DFT results

Compound, Space group, System, Functional, WF [eV]
intermetallic Y5Sn3(100) surface, I4/mcm, 11.9 Å film, HSE06, 3.57
intermetallic Ca2MgRh3(10-10) surface, P6_3/mmc, 9.5 Å film, PBEsol, 3.06